We ran r2SCAN on a Zn atom (bonded to 4 O; 3.95 Å from the defect) at an O vacancy (charge +2; the missing O was bonded to 1 Ga and 2 Zn; nearest metals Zn at 2.2 Å, Zn at 2.3 Å, Ga at 2.7 Å, Ga at 3.1 Å and Zn at 3.3 Å) in amorphous GaZnO_x (Ga/Zn = 1/5) (remark: not checked against measurements; a learned potential made the glass; includes a lasting rearrangement of the glass; without the cell's charged background, about 0.2 eV higher per unit of positive charge; with the core hole its sign may differ) and found that its initial-state Zn 1s core-level binding energy shift relative to the Zn average in the defect-free film is -0.28 eV and its initial-state chemical shift of the Zn 1s XPS binding energy from the same atom's defect-free value is 0.05 eV. We ran r2SCAN on a Zn atom (bonded to 5 O; 3.70 Å from the defect) at an O vacancy with one H 3.9 Å away (charge -1; as H on metal; the missing O was bonded to 1 In and 3 Zn; the metals nearest to the vacant site are Zn at 1.5 Å, Zn at 1.7 Å, Zn at 1.8 Å, Zn at 2.6 Å and Zn at 2.9 Å) in amorphous InZnO_x (In/Zn = 1/3) (remark: not checked against measurements; a learned potential made the glass; metals trap two of the electrons, and in HSE06 such forms are almost never as stable as charge +1; without the cell's charged background, about 0.2 eV higher per unit of positive charge; with the core hole its sign may differ) and found that its initial-state Zn 1s core-level binding energy shift relative to the Zn average in the defect-free film is -0.26 eV and its initial-state chemical shift of the Zn 1s XPS binding energy from the same atom's defect-free value is 0.04 eV. When a Zn atom (bonded to 4 O; 3.14 Å from the defect) at an O vacancy holding one H (charge +1; as H on metal; the missing O was bonded to 1 Ga and 3 Zn; nearest metals Zn at 1.8 Å, Zn at 2.0 Å, Zn at 2.3 Å, Ga at 2.9 Å and Zn at 3.4 Å) in a-In–Ga–Zn–O with cation ratio In:Ga:Zn = 2:1:3 is calculated with r2SCAN (remark: not checked against measurements; a learned potential made the glass; without the cell's charged background, about 0.2 eV higher per unit of positive charge; with the core hole its sign may differ), the initial-state Zn 1s core-level binding energy shift relative to the Zn average in the defect-free film is -0.14 eV and the initial-state chemical shift of the Zn 1s XPS binding energy from the same atom's defect-free value is 0.09 eV. We ran r2SCAN on a Zn atom (bonded to 4 O; 3.29 Å from the defect) (the lower in shift of 2 such) at an O vacancy with one H 2.0 Å away (charge -1; as H on metal; the missing O was bonded to 1 In and 3 Zn; the metals nearest to the vacant site are In at 1.6 Å, Zn at 1.9 Å, Zn at 2.1 Å, Zn at 2.6 Å and Zn at 3.3 Å) in amorphous InZnO_x (In/Zn = 1/1) (remark: not checked against measurements; a learned potential made the glass; it may ionize in a larger cell; metals trap two of the electrons, and in HSE06 such forms are almost never as stable as charge +1; without the cell's charged background, about 0.2 eV higher per unit of positive charge; with the core hole its sign may differ) and found that its initial-state Zn 1s core-level binding energy shift relative to the Zn average in the defect-free film is -0.01 eV and its initial-state chemical shift of the Zn 1s XPS binding energy from the same atom's defect-free value is -0.01 eV. We ran r2SCAN on a Zn atom (bonded to 4 O; 3.28 Å from the defect) at an O vacancy (charge 0; the missing O was bonded to 1 Ga and 3 Zn; nearest metals Zn at 1.6 Å, Ga at 1.6 Å, Zn at 1.8 Å, Ga at 3.0 Å and Zn at 3.0 Å) in amorphous GaZnO_x (Ga/Zn = 1/1) (remark: not checked against measurements; a learned potential made the glass; with the core hole its sign may differ) and found that its initial-state Zn 1s core-level binding energy shift relative to the Zn average in the defect-free film is -0.40 eV and its initial-state chemical shift of the Zn 1s XPS binding energy from the same atom's defect-free value is -0.06 eV. We ran r2SCAN on a Zn atom (bonded to 4 O; 3.07 Å from the defect) at interstitial H (charge -1; as a hydroxyl; nearest metals Zn at 2.2 Å, In at 2.5 Å, Zn at 2.5 Å, Zn at 2.6 Å and Zn at 2.7 Å) in amorphous InZnO_x (In/Zn = 1/2) (remark: not checked against measurements; a learned potential made the glass; it may ionize in a larger cell; metals trap two of the electrons, and in HSE06 such forms are almost never as stable as charge +1; includes a lasting rearrangement of the glass; without the cell's charged background, about 0.2 eV higher per unit of positive charge; with the core hole its sign may differ) and found that its initial-state Zn 1s core-level binding energy shift relative to the Zn average in the defect-free film is 0.06 eV and its initial-state chemical shift of the Zn 1s XPS binding energy from the same atom's defect-free value is -0.10 eV. When a Zn atom (bonded to 4 O; 3.26 Å from the defect) at interstitial H (charge -1; as H on metal; nearest metals Ga at 1.7 Å, Zn at 1.7 Å, Ga at 2.6 Å, Zn at 2.9 Å and Zn at 3.3 Å) in amorphous Ga-Zn oxide (Ga:Zn = 1:2) is calculated with r2SCAN (remark: not checked against measurements; a learned potential made the glass; usually not the lowest form at this charge; without the cell's charged background, about 0.2 eV higher per unit of positive charge; with the core hole its sign may differ), the initial-state Zn 1s core-level binding energy shift relative to the Zn average in the defect-free film is 0.12 eV and the initial-state chemical shift of the Zn 1s XPS binding energy from the same atom's defect-free value is 0.05 eV. When a Zn atom (bonded to 4 O; 3.30 Å from the defect) at an O vacancy with one H 4.3 Å away (charge -1; as H on metal; the missing O was bonded to 2 In and 2 Zn; the metals nearest to the vacant site are In at 1.7 Å, Zn at 1.9 Å, Zn at 2.0 Å, Zn at 2.6 Å and Zn at 3.3 Å) in a-In–Ga–Zn–O with cation ratio In:Ga:Zn = 1:1:2 is calculated with r2SCAN (remark: not checked against measurements; a learned potential made the glass; it may ionize in a larger cell; metals trap two of the electrons, and in HSE06 such forms are almost never as stable as charge +1; includes a lasting rearrangement of the glass; without the cell's charged background, about 0.2 eV higher per unit of positive charge; with the core hole its sign may differ), the initial-state Zn 1s core-level binding energy shift relative to the Zn average in the defect-free film is 0.14 eV and the initial-state chemical shift of the Zn 1s XPS binding energy from the same atom's defect-free value is -0.22 eV. When a Zn atom (bonded to 4 O; 3.44 Å from the defect) at interstitial H (charge -1; as H on metal; nearest metals Zn at 1.7 Å, Zn at 1.9 Å, Zn at 2.0 Å, Zn at 3.1 Å and Zn at 3.4 Å) in a-In–Ga–Zn–O with cation ratio In:Ga:Zn = 1:3:6 is calculated with r2SCAN (remark: not checked against measurements; a learned potential made the glass; usually not the lowest form at this charge; includes a lasting rearrangement of the glass; without the cell's charged background, about 0.2 eV higher per unit of positive charge; with the core hole its sign may differ), the initial-state Zn 1s core-level binding energy shift relative to the Zn average in the defect-free film is -0.30 eV and the initial-state chemical shift of the Zn 1s XPS binding energy from the same atom's defect-free value is -0.17 eV. We ran r2SCAN on a Zn atom (bonded to 5 O; 3.49 Å from the defect) at an O vacancy (charge 0; the missing O was bonded to 2 In and 2 Zn; nearest metals Zn at 1.5 Å, In at 1.9 Å, In at 2.0 Å, Zn at 2.9 Å and Zn at 3.5 Å) in a-In–Ga–Zn–O with cation ratio In:Ga:Zn = 5:1:3 (remark: not checked against measurements; a learned potential made the glass; the structure isn't a minimum in HSE06; with the core hole its sign may differ) and found that its initial-state Zn 1s core-level binding energy shift relative to the Zn average in the defect-free film is -0.11 eV and its initial-state chemical shift of the Zn 1s XPS binding energy from the same atom's defect-free value is -0.03 eV. We ran r2SCAN on a Zn atom (bonded to 4 O; 2.82 Å from the defect) at interstitial H (charge +1; as a hydroxyl; nearest metals Zn at 2.4 Å, Zn at 2.4 Å, Zn at 2.5 Å, Zn at 2.8 Å and Zn at 2.8 Å) in amorphous InZnO_x (In/Zn = 1/5) (remark: not checked against measurements; a learned potential made the glass; without the cell's charged background, about 0.2 eV higher per unit of positive charge; with the core hole its sign may differ) and found that its initial-state Zn 1s core-level binding energy shift relative to the Zn average in the defect-free film is -0.20 eV and its initial-state chemical shift of the Zn 1s XPS binding energy from the same atom's defect-free value is -0.13 eV. We ran r2SCAN on a Zn atom (bonded to 4 O; 3.44 Å from the defect) at an O vacancy with one H 3.8 Å away (charge -1; as H on metal; the missing O was bonded to 1 In, 1 Ga and 2 Zn; the metals nearest to the vacant site are Zn at 1.6 Å, In at 1.6 Å, Zn at 2.1 Å, Zn at 2.4 Å and Ga at 2.9 Å) in a-In–Ga–Zn–O with cation ratio In:Ga:Zn = 1:1:4 (remark: not checked against measurements; a learned potential made the glass; it may ionize in a larger cell; metals trap two of the electrons, and in HSE06 such forms are almost never as stable as charge +1; without the cell's charged background, about 0.2 eV higher per unit of positive charge; with the core hole its sign may differ) and found that its initial-state Zn 1s core-level binding energy shift relative to the Zn average in the defect-free film is 0.31 eV and its initial-state chemical shift of the Zn 1s XPS binding energy from the same atom's defect-free value is 0.20 eV. We ran r2SCAN on a Zn atom (bonded to 4 O; 3.82 Å from the defect) at interstitial H (charge -1; as a hydroxyl; nearest metals Zn at 2.5 Å, Zn at 2.6 Å, In at 2.7 Å, In at 2.8 Å and In at 2.9 Å) in amorphous InZnO_x (In/Zn = 2/1) (remark: not checked against measurements; a learned potential made the glass; metals trap two of the electrons, and in HSE06 such forms are almost never as stable as charge +1; includes a lasting rearrangement of the glass; without the cell's charged background, about 0.2 eV higher per unit of positive charge; with the core hole its sign may differ) and found that its initial-state Zn 1s core-level binding energy shift relative to the Zn average in the defect-free film is 0.12 eV and its initial-state chemical shift of the Zn 1s XPS binding energy from the same atom's defect-free value is 0.10 eV. When a Zn atom (bonded to 4 O; 2.36 Å from the defect) at an O vacancy holding two H (charge 0; as two H on metals; the missing O was bonded to 3 In and 1 Zn; nearest metals In at 2.0 Å, Zn at 2.1 Å, In at 2.2 Å, In at 2.3 Å and Zn at 3.6 Å) in a-In–Ga–Zn–O with cation ratio In:Ga:Zn = 2:1:2 is calculated with r2SCAN (remark: not checked against measurements; a learned potential made the glass; with the core hole its sign may differ), the initial-state Zn 1s core-level binding energy shift relative to the Zn average in the defect-free film is -0.08 eV and the initial-state chemical shift of the Zn 1s XPS binding energy from the same atom's defect-free value is -0.12 eV. We ran r2SCAN on a Zn atom (bonded to 5 O; to 3 O without the defect; 2.54 Å from the defect) at an O vacancy (charge +2; the missing O was bonded to 2 Ga and 1 Zn; nearest metals Ga at 1.9 Å, Ga at 2.2 Å, Zn at 2.5 Å, Ga at 3.4 Å and Ga at 3.5 Å) in amorphous Ga-Zn oxide (Ga:Zn = 2:1) (remark: not checked against measurements; a learned potential made the glass; without the cell's charged background, about 0.2 eV higher per unit of positive charge; with the core hole its sign may differ) and found that its initial-state Zn 1s core-level binding energy shift relative to the Zn average in the defect-free film is 0.39 eV and its initial-state chemical shift of the Zn 1s XPS binding energy from the same atom's defect-free value is 0.05 eV. We ran r2SCAN on a Zn atom (bonded to 4 O; 3.94 Å from the defect) at an O vacancy with one H 2.3 Å away (charge -1; as H on metal; the missing O was bonded to 2 In and 2 Zn; the metals nearest to the vacant site are Zn at 1.6 Å, In at 1.8 Å, Zn at 1.9 Å, In at 2.3 Å and Ga at 3.4 Å) in melt-quenched amorphous InGaZnO4 (quench rate 270 K/ps) (remark: not checked against measurements; a learned potential made the glass; it may ionize in a larger cell; metals trap two of the electrons, and in HSE06 such forms are almost never as stable as charge +1; without the cell's charged background, about 0.2 eV higher per unit of positive charge; with the core hole its sign may differ) and found that its initial-state Zn 1s core-level binding energy shift relative to the Zn average in the defect-free film is -0.35 eV and its initial-state chemical shift of the Zn 1s XPS binding energy from the same atom's defect-free value is -0.07 eV.